Calculated properties

[DFT-PBEsol] Cu [Fm-3m], Ga impurity on the (111) surface, unreconstructed vicinal (557), A-type steps, 12.4 Å terraces, Ga substituting for a surface-layer Cu atom at the step foot, one per 7.6 Å of step length: height h above the ideal (unrelaxed) step edge = -1.88 angstrom, Δx from the unrelaxed step edge (+x towards the lower terrace) = 1.57 angstrom, d_min(Ga-Cu) = 2.48 angstrom
[DFT-PBEsol] TiN (titanium nitride) [Fm-3m], adsorbed F* on the (100) facet, surface: vicinal (501) (no reconstruction), step-edge direction: [010], terrace width: 10.5 Å, coverage: 1 F per 8.4 Å of step, adsorption site: step, coordination: 1 step-edge Ti: height h above the ideal (unrelaxed) step edge = 1.62 angstrom, Δx from the unrelaxed step edge (+x towards the lower terrace) = 0.79 angstrom, d_min(F-Ti) = 1.82 angstrom